VK2Br4Cl2 [C2/m, monoclinic]
functional: r2SCAN+U+rVV10
net magnetic moment μ: 0.00 μB/atom

As2O5 [P41212, tetragonal]
functional: HSE06
calculated direct band gap: 3.69 eV
calculated E_g (with SOC): 3.69 eV